Calculated properties

At the HSE06 level, lithium disulfide (No. 2) shows a mean atomic volume of 18 Å³/atom. According to HSE06, In3AsS2 (No. 71) has a mean atomic volume of 22 Å³/atom. At the HSE06 level, Cd4SSe3 (No. 160) ((0001)-plane biaxial strain: -1%) shows a mean atomic volume of 28 Å³/atom. According to r²SCAN, InNbCu4 (No. 216) has a mean atomic volume of 14 Å³/atom.